First-principles data

AgTlRuF6 [F-43m]
functional: r2SCAN meta-GGA
density: 6.376 g/cm³
mean distance to the nearest neighbour: 2.144 Å
lattice constant a: 8.190 Å
mean distance from the Ag site to its 12 nearest neighbours: 2.898 Å

Pt2CoPdNi4Si4 [Pmm2]
functional: r2SCAN meta-GGA
density: 10.23 g/cm³
mean distance to the nearest neighbour: 2.288 Å

wurtzite indium nitride [P63mc]
functional: r2SCAN meta-GGA
density: 6.839 g/cm³
mean distance to the nearest neighbour: 2.164 Å
lattice constant a: 3.551 Å
lattice constant c: 5.729 Å
shortest distance from In to another atom: 2.164 Å
experiment: density = 6.88 g/cm³, a = 3.548 Å (hexagonal, unstrained)

C4H12Br4FeN [F-43m]
functional: HSE06+D3
density: 2.193 g/cm³
mean distance to the nearest neighbour: 1.391 Å
lattice constant a: 11.08 Å
mean distance from the N site to its 4 nearest neighbours: 1.489 Å